Computed values

[harmonic transition-state theory on RPBE//rev-vdW-DF2] the reaction SiClI3* → SiClI2* + I* on Si-terminated MnP-type RhSi(011) (axes b < a < c) (remark: a reactant or product has no intact minimum; further bonds break past the saddle; the reactant is unbound in this method, so this means little): log10 of the forward rate constant in s⁻¹ at 200 °C = 13.0, log10 of the forward rate constant in s⁻¹ at 300 °C = 13.1, log10 of the forward rate constant in s⁻¹ at 400 °C = 13.1
[DFT (r2SCAN)] P-4m2 Si3Ge with 2.5×10²⁰ Al atoms/cm³ occupying 2.08% of the Ge positions, ordered alloy supercell, periodic charge-neutral doping, pristine r2SCAN lattice constants, SOC not included (remark: not checked against measurements): doping-induced valence band edge shift (aligned at the host cores) = 0.054 eV, VBM spectral weight = 93 %, fraction of the valence band edge state on aluminum = 1.6 %, host-core-aligned shift of the conduction band minimum (CBM) with doping = 0.026 eV, CBM spectral weight = 99 %, Al character of the CBM = 0.4 %
[transition-state theory on r²SCAN-D4//PBE0-D3(BJ)] gas-phase reaction SbH2(vinyl) → SbH + C2H4 (remark: not checked against measurements; the products need a change of spin): log10 of the high-pressure-limit unimolecular rate constant k∞ in s⁻¹ at 200 °C = -0.5, log10 of the high-pressure-limit unimolecular rate constant k∞ in s⁻¹ at 300 °C = 1.9, log10 of the high-pressure-limit unimolecular rate constant k∞ in s⁻¹ at 400 °C = 3.6
[ωB97M(2)//PBE0-D3(BJ)] gas-phase reaction GaF3(OMe2) → GaF3 + Me2O (remark: this method missed its lab check): DH_298 (bond dissociation enthalpy) = 126.1 kJ mol⁻¹